Q: What does transition-state theory on r²SCAN+rVV10 give for the reaction GaMe3 → GaMe2* + Me* (GaMe3 = trimethylgallium) at a full inhibitor layer of aniline (bound by aniline → C6H6N* + ½ H2; 4.5 per nm²) on bare TiN(100) (1.78 nm² cell, gas at 10 Pa) (remark: not checked against measurements; from a constrained structure, not a true saddle; with estimated vibrations)?
A: The log10 of the pre-exponential factor for the reaction from the adsorbed state in s⁻¹ at 250 °C is 10.6 and the base-10 logarithm of the unimolecular rate constant from the adsorbed state in s⁻¹ at 250 °C is -9.3.

Q: What does transition-state theory on r²SCAN+rVV10 give for the reaction MoOCl4 → MoOCl3* + Cl* on SiO2 (amorphous, 4.1 surface F per nm²) (cell footprint 1.45 nm², gas pressure set to 10 Pa) (remark: this method missed its lab check on sticking probabilities; one patch of a glass that a learned potential made; the slab has a lower form; with estimated vibrations)?
A: The log10 of the pre-exponential factor for the reaction from the adsorbed state in s⁻¹ at 250 °C is 12.1 and the base-10 logarithm of the unimolecular rate constant from the adsorbed state in s⁻¹ at 250 °C is -13.8.

Task: estimate the transition-state theory on r²SCAN+rVV10 result for the reaction O-[C3H9Si]* + Hf(NO3)4 → O-Hf(NO3)3* + [C3H9Si]NO3 at a full inhibitor layer of (dimethylamino)trimethylsilane (bound by SiMe3(NMe2) + H* → SiC3H9* + C2H7N; 2.5 per nm²) on a-HfO2 slab with 6.7 surface OH per nm² (cell footprint 1.19 nm², gas pressure set to 10 Pa) (remark: not checked against measurements; one patch of a glass that a learned potential made; with estimated vibrations).
Answer: log10 of the pre-exponential factor for the reaction from the adsorbed state in s⁻¹ at 250 °C 10.1 and base-10 logarithm of the unimolecular rate constant from the adsorbed state in s⁻¹ at 250 °C -8.0

Q: What does transition-state theory on r²SCAN+rVV10 give for the reaction Hf(NMe2)4 → Hf(NMe2)3* + NMe2* (Hf(NMe2)4 = tetrakis(dimethylamido)hafnium) at a full inhibitor layer of (tert-butyl)(dimethylamino)dimethylsilane (bound by SiMe2(tBu)(NMe2) → SiC8H20N* + ½ H2; 2.0 per nm²) on pristine W(110) (cell footprint 1.48 nm², gas pressure set to 10 Pa) (remark: not checked against measurements; a higher saddle may lie on the way; the inhibitors move aside, over an unknown barrier; with estimated vibrations)?
A: The log10 of the pre-exponential factor for the reaction from the adsorbed state in s⁻¹ at 250 °C is 8.2 and the base-10 logarithm of the unimolecular rate constant from the adsorbed state in s⁻¹ at 250 °C is -21.8.